Calculated properties

Compound  Symmetry  Method  Formation energy [eV per atom]
GdPd2Sn  Fm-3m, cubic  PBE  -0.82
Be2AsI  Pmmn  r²SCAN+rVV10  -0.30
SrFeVO5  C2/c, monoclinic  r²SCAN+U  -2.52
Y2Fe3NiGe2Si2  C2, monoclinic  r2SCAN  -0.57